DFT results

r2SCAN+rVV10 gives P_S in freestanding 1L MoS₂ (2H phase, biaxial strain ε = −2%) a preferred charge state when the Fermi level lies at the middle of the band gap of -1 e. DFT-r2SCAN gives a Zn atom (neighbours O at 1.95, 1.96 and 1.97 Å; H at 1.70 Å; nearest metal Ga at 2.96 Å; 1.7 Å from the defect) at interstitial H (charge -1; as H on metal; nearest metals Zn at 1.7 Å, Ga at 1.7 Å, Ga at 2.6 Å, Ga at 2.6 Å and Ga at 3.3 Å) in non-crystalline Ga-Zn oxide of metal composition Ga:Zn = 5:1 (remark: not checked against measurements; a learned potential made the glass; usually not the lowest form at this charge; without the cell's charged background, about 0.2 eV higher per unit of positive charge; with the core hole its sign may differ) an initial-state zinc 1s core-electron binding energy minus its mean value in the film without defects of 0.39 eV and an initial-state Zn 1s core-level binding energy shift relative to the same atom in the defect-free structure of 0.23 eV. DFT-r2SCAN predicts that CaO (Fm3̄m, no. 225) (pure shear stress on the (111) plane in the [112̄] direction) (remark: past the first instability in r2SCAN) has a minimum eigenvalue of the acoustic tensor at 21% shear strain of 25.5 GPa and a minimum eigenvalue of the acoustic tensor at 35% shear strain of -5.2 GPa. r2SCAN+rVV10 predicts that the band of the antisymmetric deformation of CH3 bonded to C (mixed with the scissor of CH2 bonded to C and Ru; C-C stretch of C bonded to three C and Ru; 6 modes per cell) at the reacting site after the step Ru(dmbd)(CO)3 → Ru(dmbd)(CO)2* + CO (dmbd = 2,3-dimethylbutadiene) on hydroxylated α-Al2O3(0001), with 15.3 bridging OH per nm² (1.4 nm² cell) (remark: not checked against measurements; the product may have lower forms) has a per-cell infrared absorption intensity for light polarized normal to the surface of 13 km/mol.